{"compound": "LaRuCoB2", "space_group": "I-4m2", "system": "(100) slab, 11.3 Å slab", "method": "HISS+SOC", "N(E) within ~0.2 eV of EF [states/eV per atom]": 0.307}
{"compound": "Ti2NbCo", "space_group": "P4/mmm", "method": "DFT-r2SCAN", "N(E) within ~0.2 eV of EF [states/eV per atom]": 1.057, "mean magnitude of the group velocity on the Fermi surface [10⁵ m/s]": 2.778}
{"compound": "La4Sn2O", "space_group": "I4/mmm", "system": "(100) slab, 9.6 Å slab", "method": "r2SCAN+D3(BJ)-ATM", "N(E) within ~0.2 eV of EF [states/eV per atom]": 1.121}
{"compound": "Sc2Ni6Si", "system": "(100) slab, thickness: approx. 8 Å, indexing: ordered cell", "method": "DFT-HSE06", "N(E) within ~0.2 eV of EF [states/eV per atom]": 0.436}
{"compound": "MoRuAl4", "space_group": "Cmmm", "system": "(010) slab, 12.7 Å slab", "method": "vdW-DF-cx", "N(E) within ~0.2 eV of EF [states/eV per atom]": 0.614}
{"compound": "L10 VPt", "system": "(101) slab, 11.0 Å slab", "method": "DFT-r2SCAN", "N(E) within ~0.2 eV of EF [states/eV per atom]": 0.901}
{"compound": "BaSrCuGe", "system": "(11-20) film, about 9 Å thick (on the ordered crystal's own axes), with Ca for the outermost Ba", "method": "optB88-vdW", "N(E) within ~0.2 eV of EF [states/eV per atom]": 0.690}
{"compound": "Y3RhPd2InSn2", "space_group": "Amm2", "method": "AM05", "N(E) within ~0.2 eV of EF [states/eV per atom]": 0.547}